{"compound": "orthorhombic Al4Mn3", "space_group": "Immm", "method": "r2SCAN", "root-mean-square Fermi velocity [10⁵ m/s]": 3.20, "plasma frequency along a [eV]": 2.39, "plasma frequency along b [eV]": 3.89, "plasma frequency along c [eV]": 3.00}
{"compound": "L21 Ni2SnZr", "method": "r2SCAN", "root-mean-square Fermi velocity [10⁵ m/s]": 4.38, "plasma frequency along a [eV]": 4.00, "plasma frequency along b [eV]": 4.00, "plasma frequency along c [eV]": 4.00}
{"compound": "trigonal Al2CoRu2Ti", "space_group": "P-3m1", "method": "r2SCAN", "root-mean-square Fermi velocity [10⁵ m/s]": 4.57, "plasma frequency along a [eV]": 4.07, "plasma frequency along b [eV]": 4.07, "plasma frequency along c [eV]": 3.32}
{"compound": "orthorhombic Cu9Ni2Y3", "space_group": "Immm", "method": "r2SCAN", "root-mean-square Fermi velocity [10⁵ m/s]": 4.32}